Calculated properties

silylated SiO2 (α-cristobalite, (101) face) with 2.4 –OSi(CH₃)₃ and 2.4 residual OH per nm², O atom (in O3; bonded to O, and to C of the surface; accepting an H bond from O) of reacted O3 (turned into CH3O3 (with CH3 from the slab, on Si)), areal coverage of 0.61 per square nanometer | PBEsol ΔSCF on r2SCAN+rVV10 geometries (remark: its lab check passed, but had no case like this; one of several forms of this termination; other products may be lower; less sure, as electrons probably drifted into a level that the hole pulls down) | O 1s core-level binding energy (CLBE, from the surface's pre-adsorption vacuum level, aligned to one measured peak): 539.05 eV | O 1s chemical shift referenced to the substrate's own O 1s line: 1.83 eV
a-Si3N4 slab terminated by NH2 (4.3 nm⁻²) and NH (4.3 nm⁻²), reaction Ru(tmm)(CO)3 → Ru(tmm)(CO)2* + CO (Ru(tmm)(CO)3 = tricarbonyl(trimethylenemethane)ruthenium) at a full inhibitor layer of methanesulfonic acid (bound by MeSO3H + NH2* → CH3SO3* + NH3; 3.4 per nm²), less one molecule per cell,, slab cell with a surface area of 1.16 nm² | r2SCAN+rVV10 (remark: an unconfirmed saddle; one patch of a glass that a learned potential made; the slab has a lower form) | net Bader charge of the reacting N atom at the TS: -1.60 e | net Bader charge of the reacting Ru atom at the TS: 0.85 e | net Bader charge of the reacting C atom at the TS: 1.15 e
the gas-phase dissociative electron attachment e⁻ + Ru(C2H4)(CO)4 → Ru(CO)4⁻ + C2H4 | B2GP-PLYP-D3(BJ)//ωB97X-D3(BJ) (remark: not checked against measurements) | reaction threshold energy from thermochemistry at 0 K: -0.71 eV
pair of neutral Sc and Sb atoms in vacuum, lowest state found, E(AB) − E(A) − E(B) | scalar-relativistic MP2 (remark: not checked against measurements) | energy relative to the separated atoms at R = 0.6 Å: 1041.4 eV | energy relative to the separated atoms at R = 0.7 Å: 609.7 eV | energy relative to the separated atoms at R = 0.8 Å: 381.0 eV | energy relative to the separated atoms at R = 0.9 Å: 250.1 eV | energy relative to the separated atoms at R = 1 Å: 168.9 eV | energy relative to the separated atoms at R = 1.1 Å: 114.8 eV
Si(100)-(2×1) slab fully Cl-capped at the dimers, one Cl per dimer atom, etch step (*Si)SiCl3 → *SiCl + SiCl2(g) (SiCl2 leaving; once the site has reacted with 2 Cl2; Ge in place of one of the site's Si neighbours), A = 1.18 nm² per surface cell | rev-vdW-DF2//r2SCAN+rVV10 (remark: not checked against measurements; includes the strain of a crowded layer) | reaction energy (to separated products), optimal site found: 0.53 eV | surface reaction energy before product desorption: 0.43 eV
monoclinic HfO2, C–Sc complex (C_O–Sc_Hf), charge +3, at a 3-fold site of O, C1 symmetry, local vibrational mode: the 2nd highest of 3, an asymmetric O-C-O stretch | r²SCAN (remark: its lab check passed, but had no case like this) | harmonic isotope shift ν(¹³C) − ν(¹²C) for substitution of the defect C atom: -24.0 1/cm | Δω_harm (¹⁶O → ¹⁸O at an O site 1.35 Å from the defect C): -17.1 1/cm
amorphous InGaZnO4 of low density (5.24 g/cm³), O atom (bonded to 2 In and 1 Zn; 3.19 Å from the defect) at interstitial H (charge -1; as H on metal; nearest metals Ga at 1.5 Å, Zn at 2.7 Å, Ga at 2.8 Å, Ga at 3.0 Å and In at 3.0 Å) | r²SCAN (remark: such values missed their lab check; a learned potential made the glass; usually not the lowest form at this charge) | ¹⁷O QCC (C_Q): 4.66 MHz | quadrupolar asymmetry: 0.45
gaseous Ta((CH3)3CN)(N(CH3)2)3 | PBE0-D3(BJ) | permanent dipole moment: 1.49 D | E(HOMO): -5.67 eV | theoretical ΔE_HOMO-LUMO: 5.37 eV | zero-point vibrational energy: 975.5 kJ mol⁻¹ | molar entropy in the standard state at 298 K: 642 J/(mol K)
second transition state in the aqueous cleavage of the Si-N bond of Si(SiH3)(NH2)2-NHSiH3 (a cluster model of silicon-rich nitride) by water, 3 further explicit waters, in pure water, associative path; at this point: H transfer | B3LYP-D4/C-PCM | Si–N_LG distance (LG: leaving group): 1.942 Å | imaginary frequency magnitude: 695 1/cm
amorphous In-Ga-Zn-O (In:Ga:Zn = 1:3:6), O atom (bonded to 1 In, 1 Ga and 1 Zn; 3.36 Å from the defect) at an O vacancy holding one H (charge -1; as H on metal; the missing O was bonded to 1 In, 2 Ga and 1 Zn; nearest metals Ga at 1.7 Å, Ga at 1.7 Å, Zn at 1.9 Å, In at 2.6 Å and Ga at 3.2 Å) | r²SCAN (remark: such values missed their lab check; a learned potential made the glass; metals trap two of the electrons, and in HSE06 such forms are almost never as stable as charge +1) | ¹⁷O QCC (C_Q): 5.29 MHz | quadrupolar asymmetry: 0.50
R3m-phase InGaZnO4 doped on the Ga site at Sn/(Sn + Ga) = 11.1 at.% (1.4×10²¹ Sn atoms/cm³), crystalline, Ga and Zn in distinct layers, ordered neutral dopants, lattice constants fixed at pristine r2SCAN values, SOC neglected | r²SCAN (remark: the same calculation in HSE06 missed its lab check) | theoretical change in the gap between the host-like VBM and CBM on doping: -0.147 eV
clean Ru(0001), reaction HfCl4 → HfCl3* + Cl* at a full inhibitor layer of trichloro(propyl)silane (bound by Si(nPr)Cl3 → SiC3H7Cl* + 2 Cl*; 1.3 per nm²), slab cell with a surface area of 1.57 nm² | r2SCAN+rVV10 (remark: the inhibitors move aside, over an unknown barrier) | Hf–Cl distance of the forming or breaking bond in the activated complex: 2.70 Å | Hf–Ru distance of the forming or breaking bond in the activated complex: 3.34 Å | Cl–Ru distance of the forming or breaking bond in the activated complex: 2.85 Å
amorphous In-Zn oxide (In:Zn = 1:3), Zn atom (neighbours O at 1.92, 1.95 and 1.99 Å; H at 1.61 Å; nearest metal Zn at 2.50 Å; 1.61 Å from the defect) at an O vacancy holding one H (charge +1; as H on metal; the missing O was bonded to 1 In and 3 Zn; nearest metals Zn at 1.7 Å, In at 2.1 Å, Zn at 2.2 Å, Zn at 2.5 Å and Zn at 3.1 Å) | HSE06 ΔSCF on r2SCAN geometries (remark: not checked against measurements; a learned potential made the glass; without the cell's charged background, about 0.2 eV higher per unit of positive charge) | Zn 2p BE shift vs. mean Zn BE of the defect-free film: 0.25 eV
antipolar o-ZrO2 (Pbca) with Ti substituted at 6.25% of the cation sites, on a (001) polar-phase template at -3% epitaxial strain, in its own energetically favored orientation, one Zr30Ti2O64 quasirandom configuration | r2SCAN+rVV10 (remark: not checked against measurements) | theoretical energy gap (counting any defect levels): 3.44 eV
ordinary bond between two C atoms close to where SiO2 meets the polar faces of 4H-SiC (interface model 4), 1.1 Å into the 4H-SiC from interface 1, the Si face, (0001), of 4H-SiC against SiO2, total charge +1, reaction: among the atoms of C-H-C, a step that breaks C-H and forms C-C and O-H | r2SCAN + transition-state theory with a kT/h prefactor (remark: one path at one site in one model; a more direct path may be much lower; not checked against measurements) | common logarithm of the forward rate coefficient in s⁻¹, with zero-point correction, at 125 °C: -5.6 | common logarithm of the forward rate coefficient in s⁻¹, with zero-point correction, at 400 °C: 2.2
interstitial H in amorphous In-Ga-Zn oxide (In:Ga:Zn = 2:2:1) | HISS (remark: a learned potential made the glass; not checked against measurements) | standard deviation across defect sites of the +1/-1 thermodynamic transition level (non-hydride configurations excluded at charge -1): 0.27 eV
pristine InP(110) after adsorption of 4.1 HBr/nm², A = 1.47 nm² per surface cell | r2SCAN+rVV10 (remark: this method missed its lab check on level shifts) | vacuum level shift relative to the unmodified surface, referenced to the electrostatic potential deep in the slab: 1.07 eV
N-covered RuAl(110) at a coverage of 12.0 N atoms/nm², starting from the clean surface, removal of one surface atom as Ru(g), A = 1.00 nm² per surface cell | RPBE//r2SCAN+rVV10 (remark: not checked against measurements; a rebuilt layer, which a real surface needn't reach; an upper bound; r2SCAN+rVV10's magnetism here may be an artefact) | E_rem, lowest value among the sites found, any ligands sourced from the surface: 6.45 eV
gaseous In(EtCp)Me2, name: (ethylcyclopentadienyl)dimethylindium | ωB97M-V//ωB97X-D3(BJ) | change in cation energy upon geometry optimization from the neutral structure (cation rearranges): -0.59 eV
free-standing TiO2 in the rutile structure (P42/mnm, (101) slab, thickness = 6 cation layers), cell: 2×1, cell area: 50 Å², NH3 uptake: 2 per face per cell | one-shot HSE06 on r2SCAN+rVV10 orbitals and geometries (remark: not checked against measurements; sensitive to the arrangement of H; one-shot gaps come out too wide in this compound; the k-mesh can miss a band edge) | electron affinity E_vac − EC (avg. of both sides): 1.40 eV | theoretical energy gap (counting any surface states): 4.04 eV
gas-phase reaction Ge(vinyl)4 → GeH(vinyl)3 + C2H2 | ωB97M(2)//PBE0-D3(BJ) (remark: not checked against measurements) | reaction enthalpy ΔHr at T = 298 K: 164.1 kJ mol⁻¹
amorphous In-Ga-Zn oxide (In:Ga:Zn = 1:2:1), O atom (bonded to 2 Ga and 1 Zn; 4.00 Å from the defect) at an O vacancy (charge 0; the missing O was bonded to 3 Ga; nearest metals Ga at 1.6 Å, Ga at 1.8 Å, Ga at 2.4 Å, Zn at 2.7 Å and Ga at 3.5 Å) | r²SCAN (remark: such values missed their lab check; a learned potential made the glass) | ¹⁷O QCC (C_Q): 4.69 MHz | quadrupolar asymmetry: 0.54
Σ7 (21-30) twin boundary in WC-type WC | GGA-PBEsol (remark: not checked against measurements) | grain boundary formation energy: 3.203 J/m²
211 MAX phase Ta2AlC | GGA-PBEsol (remark: not checked against measurements) | SF, summed over both spins: 23.0 Å⁻² | Fermi velocity averaged over the Fermi surface: 6.60 ×10⁵ m/s | DOS at EF: 0.349 states/(eV atom)
orthorhombic Si2N2O (Cmc21, No. 36), Al at the Si position, defect charge 0, electron spin 1/2, point symmetry ~C1 | DD-PBE0 on HSE06 geometries | net unpaired spin on all aluminum atoms combined: 0.00 electrons | net unpaired spin on all nitrogen atoms combined: 0.94 electrons | net unpaired spin on all oxygen atoms combined: 0.06 electrons | net unpaired spin on all silicon atoms combined: 0.00 electrons
monoclinic (P21/c) ZrO2, clamped to the polar phase's (001) plane at 0% biaxial strain, in its own lowest orientation | r2SCAN+rVV10 | crystal density: 5.889 g/cc | effective frequency of the polar lattice vibrations: 350 1/cm
F_O defect in a-Ga-Zn-O (Ga/Zn = 1/5), where the host O had bonds of 1.82 Å to Ga and 1.94, 2.07 and 2.11 Å to Zn, Fermi level at the bottom of the conduction band, with respect to 1/2 F2 and 1/2 O2 | DD-PBE0 (remark: a learned potential made the glass; not checked against measurements; one site in one model) | formation energy at charge +1: -0.13 eV
surface reaction Si2H6(ads) + Cl(ads) → SiH3SiH2(ads) + HCl(ads) on Co/Si-terminated CoSi(100) | optB88-vdW//rev-vdW-DF2 (remark: not checked against measurements) | energy of reaction with all species adsorbed separately: 0.55 eV
Li adatom defect in free-standing monolayer MoTe2 (2H phase) | dielectric-dependent range-separated hybrid r2SCAN (remark: the defect holds the carrier little better than the perfect sheet does; such values missed their lab check) | (0/-) level relative to the valence band maximum: 1.87 eV | (0/-) level's depth below the conduction band minimum: 0.04 eV | vacuum-aligned ε(0/-1): -3.53 eV
bilayer of α-In2Se3-type Ga2Se3 (fourfold side down) on α-In2Se3-type Ga2Se3 (fourfold side up) midway between AcBbA BaAcB and AcBbA CbBaC stacking, stacking sequence read from the bottom up, capital letters denote anions | LDA (remark: not checked against measurements) | energy relative to AcBbA BaAcB stacking: 13.54 meV per unit cell | interlayer spacing d (between the facing atomic planes): 3.237 Å
α-Al2O3, Ge–H complex (Ge_Al–H_i), minimum-energy configuration at every charge state | HSE06 (remark: not checked against measurements) | (-/2-) level relative to the valence band maximum: 6.05 eV | pressure coefficient of the (-1/-2) transition level relative to the valence band maximum: 40 meV/GPa | pressure coefficient of the (-1/-2) transition level relative to the conduction band, as depth below the CBM: 11 meV/GPa
Rh(acac)(CO)2 adsorbed on Rh(111) precovered with 10.2 Si per nm², 1.57 nm² cell, acac: acetylacetonate | rev-vdW-DF2 (remark: this method missed its lab check on clean surfaces) | E_ads (negative if bound): -2.98 eV